## intermetallic Sc3Co2Ag3 (P-62m, #189)
DFT-LDA results
volume: 16 Å³ per atom

## Hf5Pd (Cmmm)
vdW-DF2 results
volume: 22 Å³ per atom